First-principles data

As measured, SnS2 (P-3m1) has a band gap of 2.27 eV (monolayer). Calculations on a 2D sheet of 1T-SnS2 (3-layer stack) with HSE06@PBE yield a computed band gap of 2.3 eV.

With r²SCAN, we obtain for the neutral point defect Vac_C (next to 6 Hf) in HfTaC2 (space group R-3m, no. 166) (32 atoms/cell) a mean outward shift of the defect site's first shell of neighbours of 0.058 Å and a largest shift of a host atom of 0.058 Å.

With GGA-PBE, we obtain for Cl substituting for O in LiCuAg6O4 (space group C2) (1 in 8) (remark: doubtful) a substitution energy of 0.8 eV.

With PET-MAD-S 1.6 (machine-learned potential), we obtain for MoRu (space group P-6m2, no. 187) a volume of 15 Å³/atom.

Calculations on the (11-20) surface plane of CoFe (space group R-3m, no. 166) (thickness t = 5.0 Å) with GGA-PBEsol yield a mean distance to the nearest neighbour of 2.386 Å, a distance between the film's outermost nuclei of 3.697 Å and a shortest distance between two atoms of 2.365 Å.

Calculations on the (010) surface plane of HfTiO4 (space group P21/c, no. 14) (thickness t = 9.5 Å) with LDA (remark: doubtful: it includes the strain energy of another functional's geometry) yield a surface energy of 1.2 J/m2.

Measurements on Ni (Fm-3m) find a mean surface energy of 1.82 J/m². Calculations on the (001) surface plane of Ni (space group Fm-3m, no. 225) (thickness t = 6.9 Å) with PW91 (remark: doubtful: it includes the strain energy of another functional's geometry) yield a surface energy of 2.2 J/m2.

With PBE+D3(BJ), we obtain for the point defect I_Te (site 1 of 6) in TiPd4Te6Se4 (space group P3m1, no. 156) (5.56% I-doped) a lattice constant a of 3.872 Å, a lattice constant c of 26.12 Å, a mean distance from the doped site to its 3 nearest neighbours of 2.779 Å and a change in volume per atom of 0.660 %.